DFT results

crystal & system & theory & remark & thermochemical threshold energy at 0 K [eV] \\
\hline
reaction SiF3O(g) + e⁻ → SiOF2(g) + F⁻(g) & - & PBE0-D3(BJ)//ωB97X-D3(BJ) & not checked against measurements & 0.97 \\
reaction SbFBr2(g) + e⁻ → SbFBr(g) + Br⁻(g) & - & CCSD(T)//ωB97X-D3(BJ) & not checked against measurements & -0.40 \\
gas-phase dissociative ionization e⁻ + HfMeF3 → HfF3 + CH3⁺ + 2 e⁻ & - & CCSD(T)//ωB97X-D3(BJ) & not checked against measurements & 13.22 \\
gas-phase ion-pair formation e⁻ + n-Si4H10 → SiH3SiH2SiH2⁺ + SiH3⁻ + e⁻ & parent molecule: tetrasilane & ωB97M-V//ωB97X-D3(BJ) & not checked against measurements & 8.52 \\
dissociative attachment process e + W(O)H2 → H + W(O)H⁻ in the gas phase & - & B2GP-PLYP-D3(BJ)//ωB97X-D3(BJ) & not checked against measurements; spin-contaminated & 1.91 \\
gas-phase ion-pair dissociation e⁻ + HfCl(OH)3 → Hf(OH)3⁺ + Cl⁻ + e⁻ & - & B2GP-PLYP-D3(BJ)//ωB97X-D3(BJ) & not checked against measurements & 8.29 \\
the gas-phase dissociative electron attachment e⁻ + Cr(PF3)2 → Cr(PF3) + PF3⁻ & - & PBE0-D3(BJ)//ωB97X-D3(BJ) & not checked against measurements & 0.53 \\
gas-phase electron-impact dissociative ionization GaH2(OH2) + e⁻ → H2O⁺ + GaH2 + 2e⁻ & - & ωB97M-V//ωB97X-D3(BJ) & not checked against measurements & 12.85 \\
dissociative electron ionisation of an isolated HfF4(OH2) molecule into HfF4⁺, neutral H2O and 2 outgoing electrons & - & ωB97M-V//ωB97X-D3(BJ) & not checked against measurements & 14.79 \\
gas-phase ion-pair formation e⁻ + ZnH(OtBu) → ZnH⁻ + OtBu⁺ (rearranged) + e⁻ & - & CCSD(T)//ωB97X-D3(BJ) & not checked against measurements & 9.19 \\
gas-phase electron-impact dissociative ionization GeHF2 + e⁻ → H⁺ + GeF2 + 2e⁻ & - & PBE0-D3(BJ)//ωB97X-D3(BJ) & not checked against measurements & 14.67 \\
reaction CF2(g) + e⁻ → CF(g) + F⁻(g) & - & B2GP-PLYP-D3(BJ)//ωB97X-D3(BJ) & not checked against measurements & 1.84 \\
Co(NO)(PH3)⁻ formation through loss of neutral CO in DEA to gaseous Co(CO)(NO)(PH3) & - & B2GP-PLYP-D3(BJ)//ωB97X-D3(BJ) & not checked against measurements; an electronic state is unsure & 1.42 \\
dissociative ionization of gas-phase CoF(NH2) by electron impact to give Co(NH2)⁺ + F + 2e⁻ & - & PBE0-D3(BJ)//ωB97X-D3(BJ) & not checked against measurements & 12.54 \\
gas-phase dissociative electron attachment e⁻ + NiCl2(SMe2) → NiCl(SMe2)⁻ + Cl & - & PBE0-D3(BJ)//ωB97X-D3(BJ) & not checked against measurements; the double hybrid and the other functionals disagree & 2.71 \\
the gas-phase dissociative ionization e⁻ + GaMe2(iPr) → GaMe2 + iPr⁺ + 2 e⁻ & - & PBE0-D3(BJ)//ωB97X-D3(BJ) & not checked against measurements & 10.04 \\